Calculated properties

Zn on B's site beside an adatom of H in free-standing monolayer h-BN by HSE06 (remark: such sites, shapes and spins missed their lab check) -> nearest-neighbour Zn–N distance in charge state 0 1.83 Å, Bader (QTAIM) charge of the Zn atom, q = 0 1.15 e, nearest-neighbour H–N distance in charge state 0 1.01 Å, Bader (QTAIM) charge of the H atom, q = 0 0.42 e, spin magnetic moment per supercell, charge state -1 1 μB, nearest-neighbour Zn–N distance in charge state -1 1.98 Å